DFT results

- Ra2HgF8 [Immm]: r²SCAN calculated E_gap 0.00 eV
- K2PmTbSe4 [P2/m]: r2SCAN+rVV10 shortest Tb–Se bond length 2.89 Å, shortest Pm–Se bond length 2.94 Å, shortest K–Se bond length 3.26 Å
- Zr2Ru5B2Sb [P4/mbm]: r²SCAN ε′(633 nm) 17, imaginary part of the dielectric constant at a wavelength of 633 nm 22
- Y3ZnIn3Ge2 [P-62m]: r²SCAN R at λ = 450 nm 58 %, R at λ = 550 nm 53 %, R at λ = 633 nm 55 %, R at λ = 650 nm 56 %